compound  system  theory  remark  result
low-density a-InGaZnO4 (ρ = 5.24 g/cm³)  O atom (bonded to 1 In, 1 Ga and 1 Zn; 3.87 Å from the defect) at interstitial H (charge -1; as H on metal; nearest metals In at 1.8 Å, In at 2.9 Å, Zn at 3.3 Å, In at 3.4 Å and Zn at 3.5 Å)  LAK on r2SCAN geometries  such values missed their lab check; a learned potential made the glass; usually not the lowest form at this charge  ¹⁷O NMR quadrupolar coupling parameter C_Q 3.22 MHz
a-GaZnO (Ga:Zn = 1:2)  O atom (bonded to 2 Ga and 1 Zn; 2.75 Å from the defect) (the lower in coupling of 2 such) at an O vacancy (charge +2; the missing O was bonded to 1 Ga and 2 Zn; nearest metals Zn at 2.1 Å, Ga at 2.5 Å, Zn at 2.5 Å, Ga at 2.6 Å and Ga at 3.7 Å)  LAK on r2SCAN geometries  such values missed their lab check; a learned potential made the glass  ¹⁷O NMR quadrupolar coupling parameter C_Q 4.01 MHz
a-InZnO (In:Zn = 5:1)  O atom (bonded to 4 In; 3.65 Å from the defect) at interstitial H (charge +1; as a hydroxyl; nearest metals In at 2.4 Å, In at 2.5 Å, In at 2.6 Å, In at 2.8 Å and In at 3.3 Å)  HSE06 on r2SCAN geometries  such values missed their lab check; a learned potential made the glass  ¹⁷O NMR quadrupolar coupling parameter C_Q -3.11 MHz
a-In–Ga–Zn–O with cation ratio In:Ga:Zn = 2:2:1  O atom (bonded to 2 In and 1 Zn; 3.38 Å from the defect) at interstitial H (charge -1; as H on metal; nearest metals Ga at 1.6 Å, In at 2.5 Å, Zn at 3.3 Å, Zn at 3.3 Å and In at 3.3 Å)  r2SCAN  such values missed their lab check; a learned potential made the glass; usually not the lowest form at this charge  ¹⁷O NMR quadrupolar coupling parameter C_Q 4.73 MHz; EFG asymmetry parameter η 0.75
a-In–Ga–Zn–O with cation ratio In:Ga:Zn = 1:3:2  O atom (bonded to 1 In, 1 Ga and 2 Zn at 1.86 to 2.27 Å), quenched sample no. 4, free of defects  LAK on r2SCAN geometries  such values missed their lab check; a learned potential made the glass  ¹⁷O NMR quadrupolar coupling parameter C_Q -2.50 MHz
amorphous In-Zn oxide (In:Zn = 1:1)  O atom (bonded to 2 In and 2 Zn at 1.90 to 2.21 Å), defect-free, quenched sample 1  r2SCAN  such values missed their lab check; a learned potential made the glass  ¹⁷O NMR quadrupolar coupling parameter C_Q 2.76 MHz; EFG asymmetry parameter η 0.68
amorphous In-Zn oxide (In:Zn = 1:3)  O atom (bonded to 2 In and 2 Zn at 2.04 to 2.16 Å), defect-free, quenched sample 3  r2SCAN  such values missed their lab check; a learned potential made the glass  ¹⁷O NMR quadrupolar coupling parameter C_Q 2.21 MHz; EFG asymmetry parameter η 0.62
In2O3 in the amorphous state  O atom (bonded to 4 In; to 3 In without the defect; 2.91 Å from the defect) at interstitial H (charge -1; as a hydroxyl; nearest metals In at 2.2 Å, In at 2.4 Å, In at 2.5 Å, In at 3.0 Å and In at 3.4 Å)  r2SCAN  such values missed their lab check; a learned potential made the glass; it may ionize in a larger cell; metals trap two of the electrons, and in HSE06 such forms are almost never as stable as charge +1  ¹⁷O NMR quadrupolar coupling parameter C_Q -4.18 MHz; EFG asymmetry parameter η 0.55
a-InZnO (In:Zn = 1:5)  O atom (bonded to 1 In and 3 Zn; 3.26 Å from the defect) at an O vacancy (charge +2; the missing O was bonded to 2 In and 2 Zn; nearest metals In at 1.8 Å, Zn at 2.2 Å, Zn at 2.5 Å, In at 2.9 Å and Zn at 3.2 Å)  HSE06 on r2SCAN geometries  such values missed their lab check; a learned potential made the glass  ¹⁷O NMR quadrupolar coupling parameter C_Q 3.52 MHz
amorphous In-Ga-Zn oxide (In:Ga:Zn = 2:1:2)  O atom (bonded to 1 In, 1 Ga and 1 Zn; 2.77 Å from the defect) at interstitial H (charge -1; as a hydroxyl; nearest metals Zn at 2.3 Å, In at 2.5 Å, Zn at 2.5 Å, In at 2.6 Å and Ga at 2.7 Å)  HSE06 on r2SCAN geometries  such values missed their lab check; a learned potential made the glass; it may ionize in a larger cell; metals trap two of the electrons, and in HSE06 such forms are almost never as stable as charge +1; includes a lasting rearrangement of the glass  ¹⁷O NMR quadrupolar coupling parameter C_Q 5.54 MHz
a-In–Ga–Zn–O with cation ratio In:Ga:Zn = 2:1:1  O atom (bonded to 1 In and 2 Ga; 3.60 Å from the defect) at interstitial H (charge +1; as a hydroxyl; nearest metals Ga at 2.5 Å, In at 2.7 Å, In at 3.0 Å, In at 3.3 Å and Zn at 3.5 Å)  LAK on r2SCAN geometries  such values missed their lab check; a learned potential made the glass  ¹⁷O NMR quadrupolar coupling parameter C_Q 4.69 MHz
a-InZnO (In:Zn = 1:2)  O atom (bonded to 2 In and 2 Zn; 3.69 Å from the defect) at interstitial H (charge -1; as a hydroxyl; nearest metals Zn at 2.3 Å, Zn at 2.4 Å, Zn at 2.5 Å, In at 2.8 Å and Zn at 3.0 Å)  r2SCAN  such values missed their lab check; a learned potential made the glass; metals trap two of the electrons, and in HSE06 such forms are almost never as stable as charge +1  ¹⁷O NMR quadrupolar coupling parameter C_Q -3.30 MHz; EFG asymmetry parameter η 0.77